DFT results

| Formula | Symmetry | Functional | Magnetization M [Bohr magnetons per atom] |
|---|---|---|---|
| V₈Be₃MgO₂₄ | P1, triclinic | r2SCAN meta-GGA | 0.00 |
| Ba₃Ta₃O₁₂B₂ | P6̄2m, hexagonal | r2SCAN meta-GGA | 0.00 |
| SnCs₂As₂O₆ | P3̄m1, trigonal | r2SCAN+rVV10 | 0.00 |
| Ag2Sr8Se9 | R-3m | DFT (PBE) | 0.00 |
| ThLiNSe | R3̄m, rhombohedral | r2SCANh | 0.00 |
| CsAgAt2 | Cmcm | r2SCAN+rVV10 | 0.00 |
| Fe₂Co₃Ca₃O₁₂ | Ia3̄d, cubic | r2SCAN+U | 0.25 |
| VTa₂PN | Cmcm, orthorhombic | r2SCAN meta-GGA | 0.00 |
| MgB₂O₇H₆ | P4₂/n, tetragonal | r2SCAN+rVV10 | 0.00 |
| ordered Hf₀.₂Ti₀.₈In | P4/m, tetragonal | DFT (PBEsol) | 0.00 |
| CoNbSi | Pnma, orthorhombic | r2SCAN meta-GGA | 0.00 |
| PtAcSb | P6₃mc, hexagonal | r2SCAN+rVV10 | 0.00 |
| Na2SrSe2 | P-3m1 | r2SCAN+rVV10 | 0.00 |
| 2H-WS₂ | - | r2SCAN+rVV10 | 0.00 |
| SnCoAs₂O₆ | I4̄2d, tetragonal | r2SCAN+U | 0.00 |
| KTcO₅P | Pnma, orthorhombic | r2SCAN meta-GGA | 0.00 |